DFT results

Zr3Pt12Al [P4/mmm]
functional: r²SCAN
mean Bader basin volume (Zr): 11.4 Å³
mean Bader basin volume (Pt): 17.9 Å³
mean Bader basin volume (Al): 5.7 Å³